Within r2SCAN+rVV10, InZr4S8 in #166 is found to have a nearest neighbours (Zr–S) of 2.56 Å and a nearest neighbours (In–S) of 2.92 Å.
Within r2SCAN+rVV10, Ba4GeSeBr2 in #10 is found to have a nearest neighbours (Ba–Ge) of 3.19 Å, a nearest neighbours (Ba–Se) of 3.29 Å and a nearest neighbours (Ba–Br) of 3.44 Å.
Sc4HfAg in #123 was studied in DFT-r2SCAN, where its nearest neighbours (Sc–Ag) equals 2.97 Å and its nearest neighbours (Sc–Hf) equals 3.18 Å.
Tl3Cu3V2S8 in #5 was studied in DFT-r2SCAN, where its nearest neighbours (V–S) equals 2.15 Å, its nearest neighbours (Cu–S) equals 2.28 Å and its nearest neighbours (Tl–S) equals 3.06 Å.
Cs2LiRuBr6 in P-3m1 was studied in r2SCAN+rVV10, where its nearest neighbours (Ru–Br) equals 2.53 Å, its nearest neighbours (Li–Br) equals 2.67 Å and its nearest neighbours (Cs–Br) equals 3.73 Å.
Within r2SCAN+rVV10, Tl5TaS4Cl2 in Amm2 is found to have a nearest neighbours (Ta–S) of 2.27 Å, a nearest neighbours (Tl–S) of 3.07 Å and a nearest neighbours (Tl–Cl) of 3.10 Å.
Within DFT-r2SCAN, SrAl8 in I4/mmm is found to have a nearest neighbours (Al–Al) of 2.66 Å and a nearest neighbours (Sr–Al) of 3.15 Å.
Tutton salt Cs2Mn(SeO4)2·6H2O was studied in r2SCAN+U, where its nearest neighbours (H–O) equals 0.98 Å, its nearest neighbours (Se–O) equals 1.64 Å, its nearest neighbours (Mn–O) equals 2.15 Å and its nearest neighbours (Cs–O) equals 3.07 Å.
Lu2NiSn6 in #65 was studied in DFT-r2SCAN, where its nearest neighbours (Ni–Sn) equals 2.67 Å, its nearest neighbours (Sn–Sn) equals 2.94 Å and its nearest neighbours (Lu–Sn) equals 3.12 Å.
Within r2SCAN+U, Cs2PuCl4 in #139 is found to have a nearest neighbours (Pu–Cl) of 2.81 Å and a nearest neighbours (Cs–Cl) of 3.41 Å.
Cu2ZnF8 in #124 was studied in DFT-r2SCAN, where its nearest neighbours (Cu–F) equals 1.76 Å and its nearest neighbours (Zn–F) equals 2.15 Å.
Ru6Ga5Al in #65 was studied in DFT-r2SCAN, where its nearest neighbours (Ru–Ga) equals 2.58 Å and its nearest neighbours (Ru–Al) equals 2.60 Å.
Ba3GaSb3 in #62 was studied in r2SCAN+rVV10, where its nearest neighbours (Ga–Sb) equals 2.74 Å and its nearest neighbours (Ba–Sb) equals 3.37 Å.
SrCdGa4O8 in Imm2 was studied in DFT-r2SCAN, where its nearest neighbours (Ga–O) equals 1.83 Å, its nearest neighbours (Cd–O) equals 2.34 Å and its nearest neighbours (Sr–O) equals 2.58 Å.
La3Cu3As4 in #220 was studied in DFT-r2SCAN, where its nearest neighbours (Cu–As) equals 2.61 Å and its nearest neighbours (La–Cu) equals 2.89 Å.
Within DFT-r2SCAN, Sc6FeZn5 in #71 is found to have a nearest neighbours (Sc–Fe) of 2.78 Å and a nearest neighbours (Sc–Zn) of 2.83 Å.
Within DFT-r2SCAN, ErPt3Al5 in #62 is found to have a nearest neighbours (Pt–Al) of 2.47 Å and a nearest neighbours (Er–Pt) of 3.15 Å.
Within r2SCAN+rVV10, Y3In2Te6 in #12 is found to have a nearest neighbours (Y–Te) of 3.06 Å and a nearest neighbours (In–Te) of 3.21 Å.
Within r2SCAN+rVV10, KTlPuBr6 in P-31c is found to have a nearest neighbours (Pu–Br) of 2.76 Å, a nearest neighbours (K–Br) of 3.25 Å and a nearest neighbours (Tl–Br) of 3.26 Å.
ScTc2O8Cl in #164 was studied in DFT-r2SCAN, where its nearest neighbours (Tc–O) equals 1.69 Å, its nearest neighbours (Sc–O) equals 2.23 Å and its nearest neighbours (Sc–Cl) equals 2.66 Å.
BaPt2GaSi in #129 was studied in DFT-r2SCAN, where its nearest neighbours (Pt–Si) equals 2.50 Å, its nearest neighbours (Pt–Ga) equals 2.63 Å and its nearest neighbours (Ba–Pt) equals 3.34 Å.
Cs4PdAs2S8 in #2 was studied in r2SCAN+rVV10, where its nearest neighbours (As–S) equals 2.13 Å, its nearest neighbours (Pd–S) equals 2.35 Å and its nearest neighbours (Cs–S) equals 3.47 Å.
Within DFT-r2SCAN, SrPd2Ga2 in #139 is found to have a nearest neighbours (Pd–Ga) of 2.53 Å and a nearest neighbours (Sr–Pd) of 3.36 Å.
Sc3RuZn8 in P3m1 was studied in DFT-r2SCAN, where its nearest neighbours (Zn–Zn) equals 2.47 Å, its nearest neighbours (Sc–Ru) equals 2.67 Å and its nearest neighbours (Sc–Zn) equals 2.84 Å.
Within DFT-r2SCAN, YSc2Pd4Al in #166 is found to have a nearest neighbours (Pd–Al) of 2.53 Å, a nearest neighbours (Sc–Pd) of 2.70 Å and a nearest neighbours (Y–Pd) of 3.02 Å.
Ni2CrSe3 in #11 was studied in r2SCAN+rVV10, where its nearest neighbours (Ni–Se) equals 2.31 Å and its nearest neighbours (Cr–Se) equals 2.42 Å.
Within DFT-r2SCAN, Am2O2S in #164 is found to have a nearest neighbours (Am–O) of 2.35 Å and a nearest neighbours (Am–S) of 2.94 Å.
NaBaP3O9 in #19 was studied in DFT-r2SCAN, where its nearest neighbours (P–O) equals 1.48 Å, its nearest neighbours (Na–O) equals 2.32 Å and its nearest neighbours (Ba–O) equals 2.67 Å.
Ca2YAu3 in #65 was studied in DFT-r2SCAN, where its nearest neighbours (Y–Au) equals 3.01 Å and its nearest neighbours (Ca–Au) equals 3.11 Å.
Within r2SCAN+rVV10, C20H15NS in #4 is found to have a nearest neighbours (H–N) of 1.01 Å, a nearest neighbours (C–H) of 1.08 Å, a nearest neighbours (C–C) of 1.37 Å, a nearest neighbours (C–N) of 1.37 Å and a nearest neighbours (C–S) of 1.71 Å.
LaSc2Al3 in #123 was studied in DFT-r2SCAN, where its nearest neighbours (Sc–Al) equals 2.92 Å and its nearest neighbours (La–Al) equals 3.30 Å.
Sc4GeTe3 in #139 was studied in DFT-r2SCAN, where its nearest neighbours (Sc–Ge) equals 2.64 Å and its nearest neighbours (Sc–Te) equals 2.89 Å.